Relaxed structures from a DFT study of interstitial N near the interface of amorphous Al2O3 on amorphous InGaZn4O7

They can include metastable forms and reference structures, such as a clean host or a free molecule. Learned potentials proposed many of the starting structures, and made any amorphous part.

A periodic cell (Al52Ga11In11NO155Zn44, net moment 1 μB), relaxed in r2SCAN:
274
Lattice="11 0 0 0 11 0 0 0 25.5228" pbc="T T T"
Al 3.618 1.348 0.053
Zn 3.558 4.389 0.053
Zn 0.55 1.327 0.202
O 5.513 3.894 0.183
O 8.554 7.743 0.17
Al 10.677 4.571 0.354
Zn 2.235 6.973 0.397
Zn 10.507 7.897 0.446
Zn 5.084 8.63 0.391
Ga 6.642 0.494 0.526
O 7 9.724 0.584
In 7.556 5.808 0.675
O 3.205 8.844 0.796
Zn 8.613 2.299 1.431
O 2.987 5.595 1.443
O 6.006 7.191 1.436
O 3.946 1.868 1.71
O 10.421 1.551 1.828
O 6.871 1.364 2.128
O 7.752 3.977 2.068
O 10.847 4.462 2.144
O 0.878 7.594 2.083
In 7.746 8.445 2.121
In 5.691 3.19 2.284
Zn 4.457 6.509 2.388
Zn 1.35 5.687 2.583
O 8.69 6.591 2.559
Zn 2.361 8.898 2.636
Zn 10.728 10.883 2.784
O 9.546 9.353 2.937
O 1.676 10.679 3.023
Ga 3.052 0.948 3.066
Zn 0.333 2.761 3.166
O 4.852 4.867 3.33
Zn 10.482 7.672 3.513
In 8.943 4.806 3.634
O 3.8 7.91 3.613
O 6.961 9.595 3.641
O 2.157 2.427 3.812
O 4.409 10.977 3.825
Zn 6.313 0.626 3.863
O 5.489 2.51 4.386
O 1.952 5.464 4.442
Zn 5.274 8.956 4.426
Ga 8.654 10.019 4.589
O 10.197 3.353 4.702
In 3.417 3.837 4.692
O 10.285 0.165 4.769
Zn 5.73 5.739 4.831
O 0.924 8.369 4.823
O 9.959 6.294 5.017
Zn 2.607 7.301 5.059
Zn 1.008 10.314 5.223
O 7.562 5.008 5.265
O 7.686 0.445 5.352
O 6.352 7.381 5.526
Zn 4.315 0.508 5.713
In 0.377 4.816 5.737
O 8.921 8.632 5.777
Zn 9.441 1.587 5.889
Ga 8.122 6.856 5.883
O 4.654 4.655 6.111
O 2.455 0.234 6.153
In 6.456 3.24 6.178
O 5.121 9.762 6.193
O 1.852 3.596 6.63
In 10.754 7.934 6.571
O 3.265 7.758 6.805
Zn 6.684 10.793 6.917
O 5.428 1.458 7.034
Zn 1.543 1.657 6.981
O 8.219 2.486 7.13
Zn 5.354 8.148 7.209
O 0.583 6.162 7.41
O 0.743 9.534 7.391
Zn 2.797 9.609 7.417
O 10.72 1.504 7.551
O 8.742 6.858 7.692
Zn 4.69 5.093 8.009
O 6.265 4.03 8.223
Zn 2.387 6.773 8.178
O 6.825 9.612 8.434
Zn 9.722 2.874 8.524
Ga 2.011 3.837 8.504
O 5.604 6.761 8.49
Zn 4.264 1.2 8.569
Zn 0.04 10.866 8.592
O 2.55 2.088 8.783
Zn 7.023 2.328 8.762
Zn 7.311 5.632 8.821
Zn 10.239 5.713 8.886
O 3.868 10.312 8.893
O 3.107 5.158 9.12
In 8.431 8.482 9.128
O 8.8 4.475 9.339
O 0.414 4 9.388
O 2.257 7.841 9.723
O 9.533 10.164 9.679
O 5.748 1.348 9.906
Zn 5.743 10.22 10.043
O 8.59 2.052 10.065
O 10.327 7.206 10.141
O 1.172 10.979 10.206
Zn 5.562 7.319 10.334
O 7.542 7.085 10.381
In 2.862 9.627 10.657
Ga 8.559 0.376 10.805
In 2.141 1.705 10.898
Ga 0.979 7.351 10.902
O 3.725 3.121 11.144
Ga 8.421 3.694 11.088
O 4.766 8.861 11.209
Ga 5.417 2.445 11.344
Zn 0.388 4.395 11.333
Zn 3.536 5.076 11.332
O 6.605 3.876 11.384
Zn 10.809 10.017 11.371
O 7.176 10.393 11.379
Zn 8.929 6.947 11.742
O 3.45 0.321 11.811
O 9.601 4.958 11.842
O 1.579 5.882 11.929
O 5.057 6.204 11.867
O 1.165 8.807 12.015
O 9.793 0.419 12.164
O 0.762 2.678 12.164
O 9.384 8.64 12.643
Zn 6.448 5.272 12.816
O 8.496 2.639 12.865
Zn 4.78 7.857 12.94
Zn 7.742 9.596 13.032
O 5.629 1.637 13.132
Ga 10.209 1.973 13.083
Al 4.098 0.524 13.398
N 3.548 4.54 13.359
O 8.005 6.253 13.612
Al 1.897 6.243 13.721
Zn 10.973 8.627 13.692
Zn 9.626 5.256 13.814
O 3.021 7.576 13.835
Ga 7.201 2.397 14.126
O 6.341 8.353 14.1
Zn 1.542 2.591 14.189
Zn 4.516 3.093 14.176
O 2.427 4.572 14.221
O 3.176 1.649 14.3
O 0.259 6.724 14.302
O 4.229 10.001 14.333
O 0.148 1.234 14.428
O 10.557 3.754 14.409
O 6.37 4.058 14.418
O 7.214 10.67 14.617
O 1.235 9.64 14.812
Al 2.859 8.943 14.934
Al 7.559 7.332 14.973
Al 5.786 9.783 15.259
Al 0.361 10.99 15.568
O 7.846 1.888 15.799
O 8.989 7.865 15.863
Al 8.135 0.173 16.008
O 4.338 5.636 16.004
O 9.72 10.42 15.986
Al 10.773 3.798 16.129
Al 5.935 4.793 16.071
Al 0.295 6.696 16.126
O 4.569 3.214 16.158
Al 2.959 4.429 16.247
O 1.885 5.997 16.222
O 6.784 6.4 16.223
O 1.516 3.247 16.262
O 5.325 0.171 16.565
O 10.129 5.448 16.605
O 3.177 8.445 16.579
O 6.336 8.91 16.705
O 7.418 4.182 17.024
Al 9.727 8.955 16.989
O 0.93 0.538 17.055
Al 4.838 1.774 17.144
O 0.342 8.211 17.085
O 9.872 2.896 17.269
Al 3.469 6.484 17.399
Al 7.976 2.553 17.541
Al 1.621 1.996 17.561
Al 8.586 5.382 17.575
O 7.73 10.999 17.748
Al 6.41 7.459 17.79
Al 1.94 8.675 17.845
O 3.287 1.538 17.974
O 3.139 4.677 18.013
Al 6.072 10.241 17.989
O 6.171 2.347 18.212
O 5.012 6.555 18.419
O 7.781 6.612 18.572
O 2.445 7.227 18.656
O 9.488 9.433 18.688
O 2.218 10.052 18.864
O 1.095 2.935 18.953
O 8.791 1.902 19.099
Al 10.204 3.08 19.128
O 9.183 4.589 19.128
O 5.974 8.818 19.09
O 5.096 0.143 19.341
Al 8.941 0.138 19.253
Al 3.334 0.352 19.289
Al 2.526 4.175 19.56
Al 5.749 3.092 19.737
O 6.449 4.693 20.059
O 1.127 5.306 20.077
Al 5.179 5.928 20.064
Al 10.004 8.506 20.084
O 3.955 3.071 20.152
Al 8.169 5.633 20.17
O 0.73 8.414 20.172
O 10.68 0.261 20.281
Al 2.016 6.97 20.35
Al 1.182 10.148 20.45
O 9.333 6.996 20.483
Al 5.037 8.635 20.583
O 7.766 10.799 20.573
O 3.569 5.561 20.654
O 2.452 0.419 20.825
Al 6.117 0.333 20.878
O 10.518 3.038 20.966
O 3.31 8.334 21.001
O 5.946 2.062 21.165
O 5.849 7.143 21.19
Al 0.543 4.387 21.437
Al 10.744 1.436 21.688
O 9.528 9.189 21.665
O 5.303 9.976 21.674
Al 4.309 2.605 21.877
O 2.156 3.781 22.044
O 8.355 5.551 22.04
O 1.828 6.64 22.157
Al 9.027 7.297 22.208
Al 8.41 10.481 22.247
O 0.951 10.069 22.388
O 9.235 1.127 22.543
Al 3.278 5.326 22.521
Al 2.353 0.315 22.613
O 3.979 1.132 22.793
O 4.711 4.071 22.834
Al 2.974 8.062 22.771
O 6.839 0.312 23.013
O 1.071 1.617 22.95
O 10.766 4.828 22.98
O 7.624 7.946 23.005
Al 5.972 7.209 23.088
O 4.209 6.816 23.174
O 10.432 7.494 23.298
O 7.543 3.374 23.41
Al 8.94 4.583 23.356
Al 10.615 9.309 23.397
Al 5.072 10.552 23.404
O 3.26 9.836 23.506
Al 7.896 1.656 23.566
Al 0.815 6.354 23.678
Al 1.645 3.262 23.778
O 8.964 9.944 23.916
Al 6.036 4.215 24.018
O 2.272 5.084 24.101
O 5.748 8.856 24.106
O 6.54 5.876 24.215
O 1.936 7.859 24.247
Al 7.693 8.885 24.563
O 3.027 2.734 24.758
Al 2.119 9.565 25.028
O 5.046 0.405 25.102
O 0.395 3.157 25.111
O 9.065 4.722 25.14
O 0.295 9.535 25.111
O 8.014 1.471 25.29
O 0.334 6.139 25.442
O 2.173 0.322 25.496

A periodic cell (Al52Ga11In11NO155Zn44, charge +3), relaxed in r2SCAN:
274
Lattice="11 0 0 0 11 0 0 0 25.5228" pbc="T T T"
Al 3.626 1.397 0.05
Zn 3.594 4.441 0.067
Zn 0.549 1.368 0.198
O 5.553 3.964 0.175
O 8.553 7.77 0.171
Al 10.671 4.62 0.376
Zn 2.239 6.993 0.384
Zn 5.087 8.673 0.383
Ga 6.648 0.517 0.515
Zn 10.504 7.936 0.464
O 6.985 9.743 0.591
In 7.542 5.824 0.659
O 3.206 8.87 0.792
Zn 8.628 2.32 1.413
O 6.01 7.214 1.417
O 2.989 5.627 1.452
O 3.963 1.909 1.709
O 10.424 1.569 1.832
O 6.89 1.373 2.124
O 7.771 3.992 2.061
O 0.882 7.615 2.089
In 7.741 8.451 2.121
O 10.844 4.493 2.168
In 5.724 3.202 2.264
Zn 4.476 6.524 2.371
Zn 1.361 5.711 2.591
O 8.713 6.614 2.582
Zn 2.377 8.889 2.631
Zn 10.69 10.893 2.756
Ga 3.061 0.957 3.027
O 9.541 9.35 2.961
O 1.671 10.686 3.013
Zn 0.347 2.779 3.161
O 4.897 4.881 3.311
Zn 10.48 7.657 3.497
In 8.965 4.811 3.624
O 3.801 7.892 3.623
O 6.958 9.553 3.679
Zn 6.332 0.584 3.818
O 2.163 2.408 3.834
O 4.41 10.958 3.778
O 5.463 2.485 4.376
Zn 5.256 8.942 4.427
O 1.957 5.436 4.452
In 3.461 3.841 4.62
Ga 8.674 9.977 4.62
O 10.21 3.347 4.716
O 10.307 0.134 4.782
Zn 5.763 5.756 4.817
O 0.974 8.372 4.816
Zn 1.104 10.332 5.042
O 9.978 6.308 5.054
Zn 2.64 7.253 5.073
O 7.678 0.407 5.341
O 7.582 4.994 5.262
Zn 4.315 0.544 5.633
O 6.388 7.373 5.58
Zn 9.439 1.573 5.834
In 0.387 4.808 5.753
Ga 8.162 6.83 5.909
O 8.944 8.629 5.871
O 2.454 0.218 6.143
In 6.458 3.232 6.132
O 4.669 4.648 6.075
O 4.973 9.717 6.205
In 10.821 7.942 6.548
O 1.832 3.58 6.693
O 3.317 7.604 6.842
Zn 6.624 10.719 6.837
Zn 1.532 1.669 6.876
O 5.426 1.413 7.013
O 8.215 2.441 7.098
Zn 5.378 8.07 7.22
Zn 2.936 9.541 7.276
O 10.744 1.457 7.528
O 0.57 6.139 7.459
O 0.928 9.313 7.571
O 8.701 6.764 7.75
Zn 4.684 5.083 7.95
O 6.235 3.952 8.205
Zn 2.333 6.781 8.242
O 6.745 9.527 8.353
Zn 0.113 10.787 8.44
Zn 4.21 1.104 8.485
Zn 9.719 2.81 8.454
Ga 1.98 3.796 8.546
Zn 6.965 2.203 8.649
O 5.633 6.696 8.563
Zn 7.31 5.522 8.761
O 2.609 2.093 8.911
Zn 10.273 5.675 8.939
O 3.868 10.219 8.892
O 3.144 5.076 9.139
In 8.277 8.372 9.097
O 8.826 4.386 9.281
O 0.436 3.973 9.502
O 9.559 9.989 9.518
O 5.703 1.258 9.836
O 8.616 1.903 10.018
O 2.378 7.577 9.956
Zn 5.661 10.113 9.967
O 1.168 10.91 10.118
O 10.401 7.007 10.383
Zn 5.557 7.181 10.425
O 7.551 6.981 10.481
Ga 8.563 0.184 10.594
In 2.841 9.506 10.598
In 2.118 1.623 10.918
Ga 8.425 3.564 10.943
Zn 3.48 5.091 11.135
Ga 1.066 7.126 11.119
Zn 10.865 9.858 11.087
O 4.77 8.766 11.238
O 7.224 10.139 11.171
Ga 5.401 2.327 11.267
O 6.634 3.713 11.305
Zn 0.373 4.291 11.471
O 3.746 3.135 11.58
O 3.281 0.155 11.819
Zn 8.972 6.725 11.775
O 9.519 4.745 11.878
O 4.94 6.056 12.001
O 1.036 8.719 12.042
O 0.628 2.458 12.126
O 1.715 5.656 12.11
O 9.642 10.98 12.134
Zn 6.39 5.059 12.74
O 5.57 1.247 12.852
Ga 10.18 1.542 12.929
Zn 7.729 9.646 12.923
O 8.552 2.443 12.983
Zn 4.812 7.847 12.979
O 9.064 8.2 13.253
Al 4.001 0.435 13.362
Zn 4.161 3.24 13.694
Zn 10.986 8.531 13.694
Zn 9.199 4.488 13.8
O 7.835 5.831 13.798
Ga 7.044 1.814 13.872
O 3.117 7.515 13.918
Al 2.057 6.068 13.984
O 6.152 3.535 14.091
O 6.464 8.4 14.147
O 3.113 1.673 14.162
Zn 1.425 2.626 14.196
O 2.82 4.475 14.329
O 0.431 6.768 14.369
O 4.247 9.979 14.395
O -0.001 1.202 14.477
O 10.794 3.897 14.493
Al 7.999 7.435 14.545
O 7.213 10.885 14.543
O 1.239 9.654 14.788
Al 2.848 8.92 14.96
Al 5.835 9.822 15.285
Al 0.281 10.919 15.577
O 7.555 2.046 15.826
Al 6.338 3.725 15.857
N 5.678 5.667 15.871
O 9.582 10.334 15.935
O 4.447 5.87 15.972
Al 8.104 0.323 16.053
O 2.049 6.024 16.14
O 6.406 6.621 16.123
Al 0.401 6.712 16.137
O 8.916 7.584 16.059
O 4.611 3.209 16.16
Al 10.857 3.818 16.212
Al 2.991 4.322 16.184
O 1.56 3.184 16.307
O 5.366 0.244 16.583
O 3.127 8.458 16.638
O 7.7 4.305 16.83
O 10.375 5.446 16.794
O 6.524 9.098 16.778
Al 9.631 8.894 17.003
O 0.843 0.463 17.077
O 0.308 8.263 17.062
Al 4.807 1.796 17.224
O 9.913 2.831 17.273
Al 3.348 6.605 17.469
Al 1.554 1.925 17.587
Al 8.082 2.622 17.648
Al 8.749 5.544 17.557
O 7.77 0.28 17.795
O 3.215 4.774 17.928
Al 6.365 7.722 17.949
Al 1.86 8.781 17.891
O 3.239 1.544 17.971
O 6.202 2.598 18.143
Al 6.133 10.44 18.055
O 4.942 6.748 18.407
O 7.707 6.677 18.435
O 2.287 7.272 18.665
O 9.411 9.507 18.664
O 1.11 2.994 18.922
O 2.263 10.112 18.922
O 9.173 4.668 19.107
O 5.919 9.011 19.138
O 8.816 2.041 19.226
Al 10.249 3.173 19.188
Al 8.986 0.257 19.314
O 5.145 0.382 19.331
Al 3.352 0.437 19.357
Al 2.536 4.246 19.488
Al 5.734 3.203 19.746
O 6.426 4.819 20.021
Al 5.141 6.04 20.048
O 3.935 3.146 20.095
O 1.125 5.321 20.074
Al 9.949 8.608 20.075
Al 8.131 5.678 20.165
O 0.676 8.488 20.16
O 10.679 0.322 20.278
Al 1.959 7.02 20.377
O 9.185 7.124 20.413
Al 1.183 10.201 20.493
O 3.544 5.635 20.617
Al 4.975 8.737 20.627
O 7.758 10.881 20.573
O 2.426 0.513 20.856
Al 6.14 0.475 20.974
O 10.579 3.09 20.99
O 3.25 8.404 21.005
O 5.917 2.206 21.181
O 5.821 7.25 21.162
Al 0.616 4.416 21.477
Al 10.757 1.485 21.724
O 9.518 9.258 21.668
O 5.228 10.108 21.651
Al 4.214 2.717 21.876
O 8.411 5.59 22.01
O 2.233 3.796 22.073
O 1.808 6.669 22.159
Al 9.01 7.355 22.184
Al 8.403 10.538 22.254
O 0.929 10.143 22.397
O 9.235 1.179 22.544
Al 3.29 5.395 22.538
Al 2.342 0.391 22.652
O 3.962 1.22 22.8
O 4.718 4.168 22.815
Al 2.946 8.128 22.785
O 6.817 0.402 22.95
O 1.062 1.684 22.995
O 10.806 4.852 23
O 7.614 7.998 22.99
Al 5.961 7.28 23.087
O 4.199 6.897 23.152
O 10.422 7.538 23.268
O 7.558 3.441 23.392
Al 8.967 4.63 23.352
Al 10.599 9.358 23.412
Al 5.04 10.622 23.409
O 3.239 9.899 23.512
Al 7.892 1.725 23.555
Al 0.799 6.402 23.69
Al 1.654 3.329 23.826
O 8.939 9.996 23.921
Al 6.047 4.277 23.994
O 2.284 5.15 24.113
O 5.74 8.928 24.084
O 6.539 5.94 24.186
O 1.913 7.912 24.246
Al 7.691 8.914 24.568
O 3.05 2.798 24.774
Al 2.108 9.611 25.048
O 5.052 0.456 25.094
O 9.07 4.765 25.136
O 0.281 9.584 25.122
O 0.412 3.211 25.154
O 8.001 1.508 25.273
O 0.326 6.186 25.449
O 2.179 0.37 25.507

A periodic cell (Al52Ga11In11NO155Zn44, charge +1), relaxed in r2SCAN:
274
Lattice="11 0 0 0 11 0 0 0 25.5228" pbc="T T T"
Al 3.642 1.388 0.061
Zn 3.599 4.44 0.051
Zn 0.57 1.373 0.214
O 5.557 3.956 0.177
O 8.569 7.776 0.171
Al 10.698 4.615 0.35
Zn 2.255 7.002 0.382
Zn 10.524 7.935 0.439
Zn 5.098 8.667 0.357
Ga 6.655 0.521 0.514
O 6.997 9.746 0.583
In 7.562 5.826 0.653
O 3.22 8.875 0.788
Zn 8.634 2.32 1.433
O 2.999 5.628 1.448
O 6.015 7.212 1.412
O 3.972 1.891 1.722
O 10.434 1.567 1.84
O 6.889 1.373 2.13
O 7.768 3.995 2.07
O 10.856 4.495 2.143
O 0.881 7.619 2.076
In 7.746 8.459 2.12
In 5.715 3.203 2.287
Zn 4.482 6.526 2.382
Zn 1.362 5.716 2.587
O 8.715 6.615 2.575
Zn 2.369 8.902 2.638
Zn 10.719 10.904 2.815
O 9.535 9.367 2.97
O 1.676 10.685 3.041
Ga 3.056 0.953 3.058
Zn 0.342 2.799 3.164
O 4.88 4.882 3.337
Zn 10.475 7.667 3.501
In 8.942 4.827 3.649
O 3.792 7.894 3.63
O 6.947 9.547 3.683
Zn 6.334 0.589 3.835
O 2.163 2.434 3.811
O 4.42 10.965 3.796
O 5.472 2.488 4.402
O 1.934 5.447 4.458
Zn 5.245 8.945 4.457
Ga 8.657 9.982 4.632
O 10.194 3.362 4.707
In 3.427 3.852 4.661
O 10.282 0.145 4.81
O 0.935 8.348 4.808
Zn 5.732 5.755 4.859
O 9.948 6.297 5.069
Zn 2.613 7.27 5.08
Zn 1.04 10.306 5.215
O 7.556 5.004 5.288
O 7.658 0.398 5.372
O 6.349 7.376 5.616
Zn 4.34 0.573 5.654
In 0.36 4.819 5.776
Zn 9.431 1.58 5.887
O 8.921 8.617 5.857
Ga 8.123 6.838 5.963
O 2.481 0.29 6.129
O 4.647 4.641 6.112
In 6.448 3.231 6.179
O 4.959 9.724 6.229
In 10.782 7.93 6.569
O 1.822 3.616 6.698
O 3.27 7.64 6.853
Zn 6.62 10.708 6.889
Zn 1.55 1.682 6.966
O 5.438 1.411 7.057
O 8.207 2.46 7.134
Zn 5.376 8.086 7.284
O 0.854 9.503 7.333
Zn 2.944 9.587 7.273
O 0.518 6.156 7.491
O 10.727 1.517 7.55
O 8.667 6.797 7.797
Zn 4.647 5.06 8.004
O 6.205 3.951 8.246
Zn 2.328 6.76 8.246
O 6.731 9.472 8.369
Zn 9.698 2.849 8.535
Zn 0.065 10.825 8.458
Zn 4.224 1.131 8.551
Ga 1.94 3.827 8.566
O 5.573 6.681 8.604
Zn 6.961 2.224 8.718
Zn 7.263 5.543 8.84
O 2.573 2.104 8.863
O 3.846 10.236 8.901
Zn 10.187 5.706 9.01
O 3.097 5.103 9.179
In 8.27 8.376 9.258
O 8.748 4.392 9.362
O 0.37 3.995 9.48
O 9.536 10.046 9.521
O 5.701 1.262 9.905
O 2.127 7.689 9.863
Zn 5.626 10.072 9.989
O 8.551 1.931 10.074
O 1.162 10.926 10.098
O 10.238 7.063 10.441
O 7.494 6.946 10.545
Zn 5.522 7.074 10.51
Ga 8.521 0.208 10.639
In 2.809 9.489 10.613
In 2.13 1.628 10.915
Ga 8.329 3.592 11.064
Ga 0.936 7.165 11.13
Zn 10.849 9.928 11.109
O 7.245 10.037 11.134
O 4.712 8.705 11.212
Zn 3.43 5.018 11.26
Ga 5.391 2.347 11.355
O 3.684 3.078 11.496
O 6.562 3.761 11.511
Zn 0.326 4.289 11.489
O 3.313 0.147 11.776
O 9.504 4.742 11.916
Zn 8.824 6.692 11.973
O 0.607 2.45 12.087
O 1.644 5.687 12.057
O 4.891 5.997 12.082
O 0.959 8.751 12.063
O 9.614 0.009 12.15
O 5.587 1.279 12.927
Zn 7.648 9.564 12.934
Ga 10.177 1.565 12.956
O 8.548 2.449 12.994
Zn 4.755 7.79 13.01
Zn 6.178 5.05 13.204
Al 4.01 0.44 13.326
O 8.953 8.207 13.44
Zn 10.871 8.562 13.713
Zn 9.146 4.449 13.848
O 7.863 5.863 13.757
O 2.997 7.57 13.808
Ga 7.136 1.781 14.043
Zn 4.262 3.158 13.99
Al 2.019 6.082 13.971
O 3.087 1.636 14.13
Zn 1.453 2.67 14.148
O 6.353 8.423 14.068
O 2.784 4.455 14.205
O 0.371 6.789 14.314
O 6.273 3.381 14.439
O 10.811 3.921 14.45
O 4.19 9.992 14.355
O 0.049 1.198 14.459
O 7.177 10.848 14.555
Al 7.76 7.355 14.761
O 1.194 9.647 14.791
Al 2.803 8.929 14.905
Al 5.77 9.81 15.22
N 5.655 5.646 15.623
Al 0.268 10.923 15.582
O 8.06 1.819 15.839
O 4.3 5.984 15.844
O 9.615 10.206 15.937
O 1.978 6.022 16.047
Al 8.103 0.097 16.105
O 4.42 3.227 16.084
Al 3.011 4.449 16.112
O 6.505 6.702 16.055
Al 0.377 6.758 16.075
Al 0.006 3.945 16.154
Al 6.153 3.95 16.213
O 8.921 7.474 16.211
O 1.637 3.228 16.262
O 5.335 0.253 16.529
O 3.156 8.491 16.575
O 6.533 9.107 16.68
O 7.85 4.283 16.751
O 10.426 5.487 16.786
O 0.798 0.496 17.085
Al 4.695 1.794 17.093
O 0.359 8.249 17.073
Al 9.685 8.831 17.055
O 10.208 2.914 17.27
Al 8.434 2.668 17.363
Al 3.462 6.574 17.4
Al 1.506 1.983 17.544
Al 8.775 5.649 17.479
O 7.734 0.089 17.841
Al 6.383 7.592 17.756
Al 1.93 8.754 17.845
O 3.193 1.521 17.927
O 6.066 2.764 17.878
O 3.189 4.787 17.902
Al 6.086 10.379 17.993
O 5.001 6.659 18.383
O 7.721 6.659 18.501
O 2.396 7.27 18.628
O 9.492 9.482 18.692
O 2.268 10.094 18.89
O 8.89 2.012 19.01
O 1.182 2.994 18.966
O 5.866 8.938 19.024
O 9.233 4.687 19.055
Al 8.987 0.229 19.25
Al 10.315 3.215 19.151
Al 3.349 0.43 19.299
O 5.151 0.374 19.279
Al 2.558 4.243 19.451
Al 5.754 3.195 19.598
O 6.463 4.776 19.988
Al 5.197 6.015 20.021
O 3.972 3.146 20.053
O 1.158 5.339 20.056
Al 8.171 5.679 20.1
Al 10.012 8.585 20.097
O 0.735 8.468 20.176
O 10.701 0.322 20.276
Al 2.023 7.016 20.338
O 9.272 7.093 20.43
Al 1.208 10.198 20.461
O 3.593 5.63 20.612
Al 5.02 8.709 20.567
O 7.808 10.902 20.567
O 2.459 0.496 20.82
Al 6.164 0.455 20.884
O 10.57 3.1 20.968
O 3.303 8.396 20.991
O 5.987 2.195 21.052
O 5.865 7.234 21.148
Al 0.628 4.428 21.445
O 5.3 10.082 21.607
Al 10.783 1.491 21.694
O 9.548 9.257 21.674
Al 4.327 2.703 21.8
O 8.409 5.576 21.991
O 2.232 3.816 22.052
O 1.848 6.671 22.142
Al 9.037 7.324 22.181
Al 8.437 10.555 22.239
O 0.968 10.136 22.384
Al 3.316 5.381 22.503
Al 2.386 0.39 22.606
O 9.273 1.19 22.552
O 4.027 1.216 22.729
O 4.753 4.141 22.792
Al 2.986 8.118 22.759
O 6.846 0.411 22.948
O 1.106 1.68 22.956
O 10.818 4.863 22.976
O 7.65 7.974 22.997
O 4.233 6.881 23.142
Al 5.992 7.265 23.06
Al 8.98 4.625 23.329
O 10.45 7.534 23.265
O 7.572 3.428 23.397
Al 10.622 9.357 23.383
Al 5.086 10.63 23.366
O 3.28 9.91 23.49
Al 7.923 1.718 23.564
Al 0.836 6.399 23.667
Al 1.692 3.315 23.791
O 8.958 9.999 23.912
Al 6.06 4.265 23.994
O 2.318 5.14 24.1
O 5.771 8.927 24.065
O 6.555 5.929 24.187
O 1.958 7.911 24.231
Al 7.711 8.914 24.555
O 3.076 2.779 24.76
Al 2.132 9.613 25.022
O 5.068 0.463 25.074
O 0.438 3.204 25.124
O 9.091 4.765 25.12
O 0.306 9.575 25.096
O 8.02 1.508 25.286
O 0.357 6.183 25.428
O 2.193 0.366 25.51
